Computed values

| compound | space group | system | method | remark | result |
|---|---|---|---|---|---|
| Cs2PtH6 | Fm-3m | (110) face, 12.5 Å slab | DFT-PBEsol | - | distance between the film's outermost nuclei 11.49 Å; shortest distance between two atoms 1.628 Å |
| AlPO4 | P21 | (001) surface, 9.0 Å film | DFT-PBE | doubtful | distance between the film's outermost nuclei 7.306 Å |
| hafnium titanate (HfTiO4) | Pc | (010) face, 10.5 Å slab | DFT-PBEsol | - | distance between the film's outermost nuclei 9.554 Å |
| monoclinic caustic soda | - | (010) face, 10.1 Å slab | DFT-PBEsol | - | distance between the film's outermost nuclei 9.445 Å; shortest distance between two atoms 0.973 Å |
| HInO2 | Pmn21 | (100) face, 13.3 Å slab | DFT-PBE | - | distance between the film's outermost nuclei 12.05 Å; shortest distance between two atoms 1.020 Å |
| calcium dihydride (CaH2) | Fm-3m | (110) face, 5.7 Å slab | DFT-PBEsol | - | distance between the film's outermost nuclei 3.786 Å; shortest distance between two atoms 2.228 Å |
| hcp elemental cadmium | P63/mmc | (10-11) face, 14.3 Å slab | DFT-PBE | doubtful: the cells may differ in a second way, such as a distortion that only some of them made, so their differences needn't come from the stated change | distance between the film's outermost nuclei 12.92 Å |
| SiGeO4 | P21 | (100) surface, 4.4 Å film | DFT-PBEsol | - | distance between the film's outermost nuclei 2.334 Å; shortest distance between two atoms 1.605 Å |
| alpha-quartz SiO2 | P3221 | (0001) surface, 18.4 Å film | DFT-PBE | - | distance between the film's outermost nuclei 17.68 Å; shortest distance between two atoms 1.533 Å |
| fluorite-type titanium(II) hydride | - | (111) face, 17.9 Å slab | DFT-PBE | - | distance between the film's outermost nuclei 17.07 Å; shortest distance between two atoms 1.894 Å |
| cuprous hydride (CuH) | P63mc | (10-10) face, 9.8 Å slab | DFT-PBEsol | - | distance between the film's outermost nuclei 8.520 Å; shortest distance between two atoms 1.647 Å |
| KH | Fm-3m | (001) surface, 11.2 Å film | DFT-PBEsol | - | distance between the film's outermost nuclei 8.416 Å |